| Crystal | Space group | System | Method | Remark | Result |
|---|---|---|---|---|---|
| cubic Rh | Fm-3m, No. 225 | neutral point defect V_{Rh} | optB86b-vdW on r2SCAN geometries | not checked against measurements | E_form 2.04 eV |
| gas-phase reaction WF6 + NH3 → WF5(NH2) + HF | - | - | transition-state theory on PBE0-D3(BJ) | not checked against measurements; the barrier from the reactants' complex may be much higher | log10 k_eff (s⁻¹) per molecule at 100 Pa co-reactant pressure and 200 °C -6.7; log10 k_eff (s⁻¹) per molecule at 100 Pa co-reactant pressure and 300 °C -5.0; log10 k_eff (s⁻¹) per molecule at 100 Pa co-reactant pressure and 400 °C -3.8 |
| low-density amorphous InGaZnO₄ (4.75 g/cm³) | - | O atom (bonded to 1 In, 1 Ga and 2 Zn; 2.68 Å from the defect) at interstitial H (charge -1; as a hydroxyl; nearest metals In at 2.5 Å, Zn at 2.5 Å, In at 2.8 Å, Ga at 2.9 Å and In at 3.0 Å) | DFT (r2SCAN) | not checked against measurements; a learned potential made the glass; metals trap two of the electrons, and in HSE06 such forms are almost never as stable as charge +1; without the cell's charged background, about 0.2 eV higher per unit of positive charge; with the core hole its sign may differ | initial-state O 1s core-level binding energy shift relative to the O average in the defect-free film 0.32 eV; initial-state contribution to the O 1s binding energy shift, referenced to the same atom with no defect present -0.39 eV |
| stepped 4H-SiC(000-1) surface with bilayer steps, H-terminated except at the reaction site | - | reaction CH3Cl(g) → CH3* + Cl* (dissociative adsorption; CH3 goes to the Si atom and Cl to the C atom) at an atom of a step's edge and the lower terrace's nearest (bare Si and bare C), 2.62 nm² surface cell | r2SCAN+rVV10 | - | TS distance between the C and Si atoms that become bonded 2.66 Å; TS distance between the Cl and C atoms that become bonded 2.28 Å; d(C–Cl) at the TS (bond cleaved) 2.39 Å; minimum possible magnitude of the imaginary frequency at the saddle point 270 cm^-1 |
| gaseous SnMe(NMe2)2 | - | name: bis(dimethylamido)(methyl)tin | ωB97X-D3(BJ) | - | lowest integrated Hirshfeld spin density on a dimethylamido (NMe2) ligand 0.14; max Hirshfeld ρ_spin (one NMe2 ligand) 0.21 |
| amorphous organosilica (SiCOH) with a quarter of its siloxane linkages replaced by Si-CH₂-Si (represented by Si₃₂C₁₆O₄₈H₃₂) | - | one Cl2 molecule, most favorable site in one cell, center to nearest glass atom 3.25 Å before insertion, shortest contact after insertion 2.90 Å for Cl–O | r2SCAN+rVV10 | not checked against measurements; the glass is a bond-switching model; for the intact gas, which may also react with the glass | incorporation energy E_inc (free-gas reference, negative means bound) -0.62 eV; zero-point energy correction to the solution energy 0.02 eV |
| silicon dangling bond with two O back-bonds and one Si back-bond near the SiO₂/Si(001) interface (model no. 2) | - | 0.9 Å into the amorphous SiO2 from interface 1, total charge 0, reaction: Si-H + H′2 → Si-H′ + HH′ | DFT (r2SCAN) | one path at one site in one model; only H's modes are counted; the same calculation in HSE06 missed its lab check | ZPE(TS) − ZPE(initial state), H isotope 0.015 eV; forward-barrier shift from zero-point motion with deuterium 0.011 eV; ΔE_ZPE,rev (H) 0.044 eV; ΔE_ZPE,rev (D) 0.031 eV; ZPE(final state) − ZPE(initial state), H isotope -0.028 eV; reaction-energy shift from zero-point motion for ²H -0.020 eV |
| the reaction Al(N(CH3)2)Br2* → Al(N(CH3)2)Br* + Br* on Al/Sc-terminated Al3Sc(111) | - | - | harmonic transition-state theory on r2SCAN+rVV10//rev-vdW-DF2 | the same calculation in rev-vdW-DF2 missed its lab check on barriers | log10 k_fwd (s⁻¹) at 200 °C 12.3; log10 k_fwd (s⁻¹) at 300 °C 12.5; log10 k_fwd (s⁻¹) at 400 °C 12.6; lg(k_rev/s⁻¹) at 300 °C, site-normalised, unit coverages 9.9; log10 of the reactive sticking coefficient at 300 °C 0.0 |
| a free-standing (110) film of 5 cation layers cut from α-PbO2-type (Pbcn) SnO2 | - | indexed on a 4.7 × 5.7 × 5.2 Å cell, bare | r2SCAN+rVV10 | the same calculation in HSE06 missed its lab check; the k-mesh can miss a band edge | ionisation potential from the bulk valence band maximum averaged over the two faces 7.92 eV |
| reactant complex of the gas-phase oxidative addition Ir(EtCp) + CH3CH2I → Ir(C2H5)(EtCp)I | - | 2S+1 = 3 | ωB97X-D3(BJ) | - | entropy relative to the separated reactants at 298 K and 1 bar -171.6 J/(mol K); sum of Hirshfeld atomic charges Σq over the fragment from reactant 1 -0.20 e; α minus β electron population on the first reactant's atoms 1.83 |
| polar orthorhombic (Pca21) HfO2 with Si on 12.5% of the cation sites, with the dopants filling adjacent cation planes in turn, normal to the polar phase's a axis | - | stress-free, Hf28Si4O64 cell, single domain, axis 1 the long one and 3 along the polarization as counted from fluorite | r2SCAN+rVV10 | - | piezoelectric tensor component e33 at fixed internal coordinates 0.47 C/m²; e33^int -1.70 C/m²; clamped-ion elastic stiffness C33 462 GPa |
| dehydrated amorphous SiO₂ surface exposing strained silicon atoms and bearing 1.4 free OH groups per square nanometer | - | O atom (in C2H3O2; bonded to C) of reacted acetic acid (split into C2H3O2 (on Si) and H (on O)), adsorption density 0.69 nm⁻² | r2SCAN ΔSCF on r2SCAN+rVV10 geometries | not checked against measurements; one small patch, and a learned potential made the glass; the surface is metastable, as it has a lower form; other products may be lower | chemical shift ΔE_b of the oxygen 1s binding energy relative to oxygen bonded to carbon in AcOH vapour -0.04 eV; initial-state component of the O 1s binding energy shift with respect to O bound to C in gaseous AcOH 0.93 eV; O 1s final-state shift (screening part only) vs. C-bonded O in AcOH(g) -0.97 eV |